Simulation summary

Compound & System & Functional & Adsorbate net charge from Bader analysis [e] & Adsorption-induced change in vacuum level, ΔE$_{vac}$ [eV] \\
\hline
HfBr4 adsorbed on β-Si3N4(0001) with 6.0 NH2 and 6.0 NH per nm² & coverage 0.67 per nm², intact & r²SCAN+rVV10 & -0.14 & 1.43 \\
H$_{2}$O$_{2}$ on clean anatase TiO$_{2}$(101) & non-dissociative adsorption, θ = 0.86 nm⁻² & r²SCAN+rVV10 & 0.01 & 0.15 \\